Simulation summary

| Compound | Symmetry | Case | Functional | Remark | Result |
|---|---|---|---|---|---|
| proton bonded to O at the 180° domain wall on (100) in polar orthorhombic (Pca2₁) ZrO2 | - | tetragonal motif maintained across the boundary, polar layers not offset, defect with charge +1 at (0.25, 0.75, 0.25) in the paraelectric parent cell, O site in 3-fold coordination, 51 Å² of boundary per defect, boundary motion via O ions shifting inside their own cation tetrahedra | r2SCAN on r2SCAN+rVV10 geometries | not checked against measurements; depends on the cell's width | clean-wall barrier for an equal wall area 0.182 eV |
| Ge | - | Hf on a lattice site (HfGe), within the RTA at T = 300 K, neutral vacancy-interstitial-type complex with hafnium off-center, concentration 1x10^20 cm^-3 | r2SCAN + T-matrix and Boltzmann transport | this method missed its lab check; rough, as its electronic state depends on the k-points | upper cutoff frequency for 50% of the cumulative phonon thermal conductivity 0.75 THz; phonon mean free path at 50% cumulative thermal conductivity 520 nm |
| antipolar orthorhombic Hf0.5Zr0.5O2 (space group Pbca) in which gadolinium and scandium substitute for 3.12% and 3.12% of the cations, respectively, and 1.56% of the oxygen sites are left empty to compensate | - | fully relaxed, single Hf15Zr15GdScO63 SQS | r2SCAN+rVV10 | - | effective coordination number around Sc 6.7; average bond length lav of Sc 2.169 Å; effective coordination number around O 3.4; average bond length lav of O 2.140 Å |
| uncovered (110) face of tantalum | - | surface Ta atom (bonded to H and 10 Ta, and to S of the adsorbate; 0.1 Å above the adsorbate-free surface's top heavy atom) beside reacted EtSH (split into C2H5S (on Ta) and H (on Ta)), adsorbed at a surface density of 0.81 × 10¹⁴ per cm² | RPBE ΔSCF on r2SCAN+rVV10 geometries | its lab check passed, but had no case like this; other products may be lower | Ta 4f7/2 core-electron binding energy (CEBE) from EF on a scale anchored to one measured line 22.18 eV; Ta 4f7/2 relative binding energy (substrate line set to zero) 0.61 eV |
| tin-doped R3m InGaZnO4 with a dopant concentration of 3.1×10²¹ cm⁻³ (25% of the indium sites) | - | crystalline, Ga and Zn in distinct layers, ordered neutral dopants, lattice constants fixed at pristine r2SCAN values, SOC neglected | HSE06 on r2SCAN geometries | not checked against measurements; the Fermi level is uncertain | Fermi energy measured from the bottom of the conduction band 2.100 eV |
| gas-phase reaction SeMe(nPr) → SeMe + nPr | - | - | a collision-limit estimate on ωB97M-V//PBE0-D3(BJ) | not checked against measurements | upper-bound log10 k(p→∞) at 200 °C, with k in s⁻¹ -8.9; upper-bound log10 k(p→∞) at 300 °C, with k in s⁻¹ -4.0; upper-bound log10 k(p→∞) at 400 °C, with k in s⁻¹ -0.6 |
| the gas-phase oxidative addition Mo(C6H6)(CO)2 + NH3 → MoH(C6H6)(NH2)(CO)2 | - | - | ωB97X-D3(BJ) | - | ΔS‡(298 K, 1 bar) relative to separated reactants on the singlet surface -145.8 J/(mol K); zero-point energy correction to the activation enthalpy from separated reactants (singlet pathway) -4.6 kJ mol⁻¹ |
| Bi3 cluster on Co(0001) | - | lowest total energy among the structures sampled, no cluster-surface reaction | RPBE | the same calculation in r2SCAN+rVV10 missed its lab check; a larger cell may hold a lower, longer shape | cluster binding energy per atom vs. separated adatoms on the surface (positive = bound) 0.12 eV; energy required to detach a single atom from the cluster onto the bare surface as an isolated adatom 0.15 eV; average energy per atom needed to remove all atoms of the cluster from the surface to vacuum as free atoms 3.09 eV |
| fragmentation of a free LaF molecule into the La⁻ anion and atomic fluorine upon electron capture | - | - | B2GP-PLYP-D3(BJ)//ωB97X-D3(BJ) | not checked against measurements; an atom's spin-orbit lowering may be too small | thermochemical threshold at 0 K 6.32 eV |
| AlMe2(OiPr) adsorbed on hydroxylated bixbyite Y2O3(111), with 3.1 bridging OH per nm² | - | non-dissociative adsorption, θ = 0.52 nm⁻² | rev-vdW-DF2//r2SCAN+rVV10 | not checked against measurements; counts from the monomer, though the vapour can be largely dimers | adsorption energy, negative when adsorption is favourable -3.10 eV |
| adsorbed tungsten cluster of 2 atoms on clean AlN(10-10) | - | lowest-energy structure lying parallel to the surface | r2SCAN+rVV10 | - | shortest W-W internuclear distance in the cluster 2.25 Å; d_min to surface N 2.01 Å; sum of the Bader charges of the cluster atoms -0.14 e; Hirshfeld-partitioned net spin moment on the supported cluster 0.0 μ_B; adhesion energy of the cluster to the support, without cluster relaxation energy (positive = attractive) 5.89 eV |
| the reaction Al(CH3CH(CH2)CH3)3(g) + Ti(C6H6)2(g) → TiAl(s) + 21/8 CH3C(CH2)CH3(g) + 9/2 CH3CCH(g) | - | - | rev-vdW-DF2 | this method missed its lab check, putting depositions too far uphill | reaction energy from total electronic energies 9.16 eV; Gibbs reaction energy at 200 °C, all gases at 1 bar each 4.21 eV; Gibbs reaction energy at 300 °C, all gases at 1 bar each 3.27 eV; Gibbs reaction energy at 400 °C, all gases at 1 bar each 2.34 eV |
| the gas-phase ion-pair formation e⁻ + Sn(OEt) → Sn⁻ + OEt⁺ (rearranged) + e⁻ | - | - | PBE0-D3(BJ)//ωB97X-D3(BJ) | not checked against measurements | thermochemical threshold at 0 K 8.14 eV |
| the Σ41 (540)[001] symmetric tilt grain boundary in bcc W | - | - | PBEsol + spin-orbit coupling + Landauer transport | the same calculation in r2SCAN missed its lab check | areal resistance 0.943 fΩ m²; mean electron reflectivity 41.8 %; Landauer–Büttiker conductance per unit area 0.4431 ×10¹⁵ S/m² |
| MoOCl4 adsorbed at the bare (110) facet of RuO2 | - | non-dissociative adsorption, θ = 0.85 nm⁻² | rev-vdW-DF2 | at best metastable, as a reacted form is lower in r2SCAN+rVV10 | shortest O_ads–Ru_surf bond distance 2.02 Å |
| Ti3P-type Nb3Si | P42/n | - | rev-vdW-DF2 | - | ΔfH at T = 298 K within the harmonic approximation -0.418 eV/atom |
| Ge in place of one Si atom 2.7 Å below the Si-terminated hexagonal MoSi2(10-11) surface | - | - | rev-vdW-DF2 | - | Ge height above the topmost atoms of the clean surface -2.70 Å; shift of Ge from its lattice site 0.03 Å; shortest Ge–Mo distance 2.55 Å; shortest Ge–Si distance 2.61 Å; net charge on germanium (Bader partitioning) -0.20 e; greatest distance moved by a host atom 0.10 Å |
| amorphous InGaZnO_x (In/Ga/Zn molar ratio 1/3/2) | - | Zn atom (bonded to 6 O; to 4 O without the defect; 3.93 Å from the defect) at an O vacancy holding one H (charge -1; as H on metal; the missing O was bonded to 1 In and 2 Ga; nearest metals Ga at 1.5 Å, Ga at 1.7 Å, In at 2.7 Å, Zn at 3.1 Å and In at 3.5 Å) | HSE06 on r2SCAN geometries | such values missed their lab check; a learned potential made the glass; metals trap two of the electrons, and in HSE06 such forms are almost never as stable as charge +1 | ⁶⁷Zn NQCC (C_Q) -20.6 MHz |
| bimolecular oxidative-addition reaction between RhCl(CO)(g) and N2H4(g) producing Rh(NH2)2Cl(CO)(g) | - | - | ωB97M-V//ωB97X-D3(BJ) | - | Eckart tunnelling correction κ (triplet path, highest transition state, 100 °C) 1.9; Eckart tunnelling correction κ (triplet path, highest transition state, 200 °C) 1.4; Eckart tunnelling correction κ (triplet path, highest transition state, 300 °C) 1.3; Eckart tunnelling correction κ (triplet path, highest transition state, 400 °C) 1.2 |
| 180° ferroelectric domain wall on (110) in tetragonal KNbO3 | - | ε11 = ε22 = -3%, P ∥ x3 | DFT (r2SCAN) | the same calculation in r2SCAN+rVV10 missed its lab check | 2ξ (tanh wall profile) 2.8 Å |
| Ta impurity at the (11-23) symmetric tilt boundary with [1-100] tilt axis in hexagonal close-packed Ru | - | solute coverage of one atom per 0.83 nm² | DFT-PBEsol | the same calculation in r2SCAN missed its lab check | impurity segregation energy from substitutional solution in bulk ruthenium, energetically most favourable site (negative if bound) -0.92 eV |
| amorphous In-Ga-Zn oxide (In:Ga:Zn = 5:1:3) | - | O atom (bonded to 2 In, 1 Ga and 1 Zn; 2.79 Å from the defect) at an O vacancy holding one H (charge -1; as H on metal; the missing O was bonded to 1 Ga and 2 Zn; nearest metals In at 1.6 Å, In at 1.8 Å, Zn at 1.9 Å, Zn at 3.5 Å and In at 3.6 Å) | HSE06 on r2SCAN geometries | such values missed their lab check; a learned potential made the glass; it may ionize in a larger cell; metals trap two of the electrons, and in HSE06 such forms are almost never as stable as charge +1 | ¹⁷O quadrupole coupling constant (C_Q) 3.57 MHz |
| gas-phase reaction WOCl4(OH2) → WOCl4 + H2O | - | - | a collision-limit estimate on PBE0-D3(BJ) | not checked against measurements | upper-bound log10 k(p→∞) at 200 °C, with k in s⁻¹ 10.7; upper-bound log10 k(p→∞) at 300 °C, with k in s⁻¹ 11.6; upper-bound log10 k(p→∞) at 400 °C, with k in s⁻¹ 12.3 |
| the gas-phase dissociative ionization e⁻ + WO2(NH2)2 → WO(NH2)2 + O⁺ + 2 e⁻ | - | - | B2GP-PLYP-D3(BJ)//ωB97X-D3(BJ) | not checked against measurements | thermochemical threshold at 0 K 20.97 eV |